Calculated properties

Al substituting for Rh at the Σ3 (111)[1-10] symmetric tilt grain boundary in CsCl-type RhAl, most stable site, one antisite atom per 0.61 nm² / r2SCAN / closest Al-Rh contact of the antisite atom 2.44 Å / distance from the Al antisite atom to the nearest other Al atom 2.67 Å / volume of the Voronoi polyhedron around the Al antisite atom 14.7 Å³